Computed values

Q: What does DFT (PBEsol) give for HfZr2CrN4 [C2/m] (on the lattice of HfZr2TiN4)?
A: The DOS near EF (about ±0.2 eV) is 0.369 states/eV per atom, the spin polarisation near the Fermi level is -28.38 % and the highest spin moment of any atom is 1.464 μB.